Computed values

Ru(0001), with a quarter layer of O in hcp hollows (2×2), surface Ru atom (bonded to O and 9 Ru, and to Cl of the adsorbate; 1.1 Å below the adsorbate-free surface's top heavy atom; one of 2 alike) beside reacted WOCl4 (split into Cl3OW (on O and Ru) and Cl (on Ru)), coverage 0.99 per nm²
functional: r²SCAN+rVV10
remark: other products may be lower
bond distance R(Ru–O): 2.08 Å
d_min(Ru–Ru): 2.57 Å
d_max(Ru–Ru): 2.87 Å
Ru–Cl bond length to the adsorbate: 2.51 Å